1. ordered Cd0.4Hg0.2Mg0.4S0.8Se0.2 (C2), ordered, space group C2, 56% unlike pairs: HSE06 calculated E_g 0.99 eV
2. CdSn5Te6 (C2/m), (001) in-plane biaxial strain of +3%: BLYP calculated E_g 0.00 eV
3. CaC2 (I4/mmm), at 2 GPa: GW (G0W0 from PBE) calculated E_g 2.82 eV
4. magnesium oxide (MgO): r2SCAN+rVV10 calculated E_g 5.49 eV; vs lab value: band gap = 7.77 eV
5. Mg2LaNbO6 (C2/m): sX-LDA calculated E_g 4.16 eV
6. PbZnSe2 (Pmc21): HSE06 calculated E_g 1.78 eV
7. tetragonal pentaerythritol (C5H12O4): HSE06 calculated E_g 6.91 eV
8. hafnium ditelluride (HfTe2) (I-42d): M06-HF calculated E_g 5.94 eV
9. Cs5AuAsP (R-3m), ordered, space group R-3m, 0% unlike pairs: LDA calculated E_g 0.53 eV
10. C14H8S2 (P21/c): GW (G0W0 from PBEsol) calculated E_g 4.32 eV
11. MgCd3TeSe3 (R3m): PBEsol calculated E_g 0.85 eV
12. B2 PdIn, (111) in-plane biaxial strain of -3%: vdW-DF-cx calculated E_g 0.00 eV; vs lab value: unstrained PdIn (B2, Pm-3m): band gap = 0 eV (a metal, no gap)